DFT results

r²SCAN run on InGaAlN₃ (Cm), neutral indium-site vacancy (site 1 of 2), 24-site supercell finished: net spin magnetization integrated over the cell = 3 Bohr magnetons, highest spin magnetic moment among all atomic sites = 0.636 Bohr magnetons
r2SCAN+D3(BJ) run on orthorhombic perovskite SrHfO₃ (Pnma), neutral hafnium-site vacancy, 40-site supercell finished: net spin magnetization integrated over the cell = 4 Bohr magnetons, highest spin magnetic moment among all atomic sites = 0.678 Bohr magnetons
PBEsol run on MgTiO₃, neutral magnesium-on-titanium antisite defect in a sheet, 30-site supercell finished: net spin magnetization integrated over the cell = 2 Bohr magnetons, highest spin magnetic moment among all atomic sites = 0.284 Bohr magnetons
PBEsol run on BaSr₂O₃ (P3̄m1), neutral oxygen-site vacancy (next to 6 Sr), 24-site supercell (remark: doubtful: the moment doesn't fit the electron count, so bands are partly filled on this k-mesh) finished: net spin magnetization integrated over the cell = 0.667 Bohr magnetons, highest spin magnetic moment among all atomic sites = 0.013 Bohr magnetons
r²SCAN run on Si₂GeN₄ (P1), neutral nitrogen-site vacancy (site 8 of 16), 28-site supercell finished: net spin magnetization integrated over the cell = 1 Bohr magnetons, highest spin magnetic moment among all atomic sites = 0.164 Bohr magnetons
PBE+D3(BJ) run on β-InSe (P6₃/mmc), germanium-for-indium substitution, -4.5% biaxial strain in the (0001) plane, 1/16 doping (remark: doubtful: the moment doesn't fit the electron count, so bands are partly filled on this k-mesh) finished: net spin magnetization integrated over the cell = 0.556 Bohr magnetons, highest spin magnetic moment among all atomic sites = 0.067 Bohr magnetons
r2SCAN+D3(BJ)-ATM run on Y₂InGaAl₂N₆ (P1), titanium-for-yttrium substitution (site 1 of 2), doped with 16.7% titanium finished: net spin magnetization integrated over the cell = 0.926 Bohr magnetons, highest spin magnetic moment among all atomic sites = 0.413 Bohr magnetons
r²SCAN run on InCl (Cmcm), neutral H interstitial, 24-atom cell finished: net spin magnetization integrated over the cell = 1 Bohr magnetons, highest spin magnetic moment among all atomic sites = 0.153 Bohr magnetons
PBE run on Pb₃SnSe₄ (R3̄m), indium-for-lead substitution (site 2 of 2), sublattice concentration 1/12 (remark: doubtful: the moment doesn't fit the electron count, so bands are partly filled on this k-mesh) finished: net spin magnetization integrated over the cell = 0.640 Bohr magnetons, highest spin magnetic moment among all atomic sites = 0.112 Bohr magnetons
PBE+D3(BJ) run on In3GaSe3S (P3m1), I substituting for Se (site 2 of 3), 1 in 12 (remark: doubtful: the moment doesn't fit the electron count, so bands are partly filled on this k-mesh) finished: net spin magnetization integrated over the cell = 0.556 Bohr magnetons, highest spin magnetic moment among all atomic sites = 0.043 Bohr magnetons
PBE run on Al₄P₃As (R3m), germanium-for-phosphorus substitution (site 2 of 3), sublattice concentration 1/12 (remark: doubtful: the moment doesn't fit the electron count, so bands are partly filled on this k-mesh) finished: net spin magnetization integrated over the cell = 0.556 Bohr magnetons, highest spin magnetic moment among all atomic sites = 0.123 Bohr magnetons
PBEsol run on Sc2InN3 (P-3m1), Hg substituting for In, under +3% of biaxial strain in the (0001) plane ({111} on the underlying cubic axes), 1 in 4 (remark: doubtful: the moment doesn't fit the electron count, so bands are partly filled on this k-mesh) finished: net spin magnetization integrated over the cell = 0.501 Bohr magnetons, highest spin magnetic moment among all atomic sites = 0.045 Bohr magnetons